| Compound | System | Theory | Remark | Result |
|---|---|---|---|---|
| gaseous Rh(C2H4)⁺ | triplet, cation of: (ethylene)rhodium | PBE0-D3(BJ)//ωB97X-D3(BJ) | the singlet is spin-contaminated, so the true gap is probably about twice this | ΔE_elec(singlet − triplet) 0.32 eV |
| the gas-phase dissociation N2O → NO + N | parent molecule: nitrous oxide | CCSD(T)//ωB97X-D3(BJ) | not checked against measurements | energy required to break the bond at T = 0 K 4.79 eV |